First-principles data

Calculations on MnFePt intermetallic (Fmm2) with PBE yield a distance from iron to the furthest atom in its first coordination sphere of 2.695 angstrom.
With PBEsol, we obtain for SrCaTi2O6 (Fm-3m) a volume of 12 Å^3/atom.